Q: What does DFT (PBEsol) give for neutral Sn_{In} (site 6 of 6) in Ag₂In₆Sn intermetallic (Cm, #8) (27-atom simulation cell)?
A: The electronic DOS in a window of about ±0.4 eV centered on the Fermi energy is 0.411 states/eV per atom.

Task: estimate the hybrid DFT (HSE06) result for Cl substituting for C in V2GaC (P63/mmc) (1 in 8).
Answer: electronic DOS in a window of about ±0.4 eV centered on the Fermi energy 0.412 states/eV per atom

Task: estimate the DFT (r2SCAN) result for zirconium aluminum silicide (ZrAl₂Si) (I4/mmm, #139).
Answer: electronic DOS in a window of about ±0.2 eV centered on the Fermi energy 0.390 states/eV per atom and mean carrier speed at the Fermi energy 5.508 10⁵ m/s

Q: What does WC give for Pt_{Pd} (site 1 of 5) in Pd₁₄ZnAl intermetallic (P4/mmm, #123) (1/28 substitution)?
A: The electronic DOS in a window of about ±0.4 eV centered on the Fermi energy is 1.145 states/eV per atom.

Task: estimate the DFT (r2SCAN) result for a (001)-oriented film of PtNi₂ intermetallic (approximately 11 Å thick).
Answer: vacuum work function 5.27 eV

Q: What does DFT (r2SCAN) give for Pt₂Au₁₉Cu₁₄ intermetallic (R-3, #148) (dopants on mutually distant sites) (remark: doubtful)?
A: The pair interaction energy (negative = attractive) is 0.029 eV.

Q: What does DFT (r2SCAN) give for the (110) surface plane of Ag₄Cu intermetallic (P4/mmm, #123) (4.0 Å thick film)?
A: The vacuum work function is 4.24 eV.

Q: What does optB86b-vdW give for Ga2GeSe (I-42d) (remark: doubtful: it includes the strain energy of another functional's geometry)?
A: The formation energy is -0.28 eV atom⁻¹.

Q: What does PET-OMat-S (machine-learned potential) give for zirconium copper germanide (ZrCuGe) (P4/nmm, #129) (remark: without LO-TO splitting)?
A: The highest Γ-point phonon frequency is 242 cm⁻¹.

Q: What does optB88-vdW give for a neutral Y-on-Al antisite in YNb2Al4 (I4/mmm) (28-atom cell, from the pure elements) (remark: doubtful: it includes the strain energy of another functional's geometry)?
A: The defect formation energy is 2.25 eV.

Task: estimate the DFT (r2SCAN) result for the (110) surface plane of molybdenum gallium oxide (MoGaO₃) (C2/c, #15) (13.4 Å thick film) (remark: not the ground state).
Answer: E_vac − E_VBM 4.46 eV

Q: What does hybrid DFT (HSE06) give for Zn₆S₅Se(10-10) (P31m, #157) (17.2 Å thick film)?
A: The calculated minimum vertical band gap is 3.367 eV.

Task: estimate the OFR2 result for AlIn3AsSb3 (Cm) (remark: doubtful: the gap is so narrow that the bands may be inverted).
Answer: hole eff. mass (directional harmonic avg.) 0.065 m₀

Q: What does r2SCAN+rVV10 give for the (100) surface of BaCrO4 (Cmcm) (7.7 Å film)?
A: The E_vac − E_VBM is 7.39 eV.

Q: What does HSE12 give for Li₁₀ZnAgCu₂ intermetallic (C2, #5)?
A: The electronic DOS in a window of about ±0.4 eV centered on the Fermi energy is 0.300 states/eV per atom and the E_mix (ref. Li₅AgCu and Li₅ZnCu, both Imm2) is -4.481 meV/atom.

Task: estimate the B3LYP result for Pb substituting for Ge in GeS2 (P42/nmc) (1 in 18).
Answer: calculated maximum bandgap in the neighbourhood of the Fermi energy 2.264 eV and calculated occupied-unoccupied gap 2.264 eV
As measured, undoped GeS2 (amorphous) has an optical gap of 3.07 eV.

Task: estimate the PET-MAD-S 1.6 (machine-learned potential) result for Mg2LaPd (Cmcm).
Answer: formation energy -0.55 eV atom⁻¹

Q: What does MS1 give for Ni2MoGe3 (Pmc21)?
A: The electronic DOS in a window of about ±0.4 eV centered on the Fermi energy is 0.304 states/eV per atom.

Task: estimate the DFT (PBEsol) result for neutral V_{Mn} in HMnOCl (Cmc2₁, #36) (32-atom simulation cell).
Answer: total magnetic moment per cell 5.03 μ_B and highest spin magnetic moment among all atomic sites 4.245 μ_B

Q: What does MS1 give for the (100) surface plane of Pd₃Ni intermetallic (I4/mmm, #139) (7.6 Å thick film) (remark: doubtful: it includes the strain energy of another functional's geometry)?
A: The surface formation energy is 1.67 J/m².

Task: estimate the hybrid DFT (HSE06) result for neutral V_{B} in lanthanum osmium boride (LaOs₂B₂) (Fddd, #70) (30-atom simulation cell).
Answer: electronic DOS in a window of about ±0.4 eV centered on the Fermi energy 0.318 states/eV per atom

Q: What does DFT (r2SCAN) give for the (11-20) surface plane of ruthenium oxide (RuO₃) (P6₃22, #182) (4.7 Å thick film)?
A: The surface formation energy is 0.71 J/m².

Q: What does rVV10 give for neutral Teᵢ in ordered W₀.₂₅Mo₀.₇₅S₁.₅Te₀.₅ (Pm, #6) (pure-element reservoirs, 24-atom supercell) (remark: doubtful: the cells may differ in a second way, such as a distortion that only some of them made, so their differences needn't come from the stated change)?
A: The defect formation energy is 3.05 eV.

Task: estimate the hybrid DFT (HSE06) result for a (100)-oriented film of Ta₇Mo intermetallic (around 9 Å thick, {110} surface in the parent cubic setting, substitutional W on the outermost Mo sites).
Answer: electronic DOS in a window of about ±0.2 eV centered on the Fermi energy 0.844 states/eV per atom

Task: estimate the BEEF-vdW result for TaW5 (C2/m) (remark: doubtful: it includes the strain energy of another functional's geometry).
Answer: formation energy -0.06 eV atom⁻¹

Task: estimate the hybrid DFT (HSE06) result for the (110) surface of TiMoSn (I4/mmm) (6.7 Å film).
Answer: electronic DOS in a window of about ±0.2 eV centered on the Fermi energy 0.710 states/eV per atom

Task: estimate the DFT (PBEsol) result for LaRhNiSnSb(100) (P4/nmm, #129) (6.6 Å thick film).
Answer: vacuum work function 3.98 eV

Task: estimate the GFN1-xTB (tight binding) result for NbTi5O12 (C2/m).
Answer: electronic DOS in a window of about ±0.4 eV centered on the Fermi energy 0.539 states/eV per atom

Task: estimate the DFT (r2SCAN) result for CaMg₅Y₄ intermetallic (P4/mmm, #123).
Answer: electronic DOS in a window of about ±0.4 eV centered on the Fermi energy 0.920 states/eV per atom

Task: estimate the rVV10 result for Bi₂PoSe₂ (R3m, #160) (remark: without LO-TO splitting).
Answer: highest Γ-point phonon frequency 147 cm⁻¹

Q: What does DFT (r2SCAN) give for copper zirconium fluoride (Cu₂ZrF₈) (I422, #97) (remark: doubtful)?
A: The hole eff. mass (directional harmonic avg.) is 7.003 m₀.

Task: estimate the WC result for the (11-20) surface plane of lithium magnesium hydride (LiMgH₃) (R-3, #148) (7.4 Å thick film).
Answer: electron affinity 2.12 eV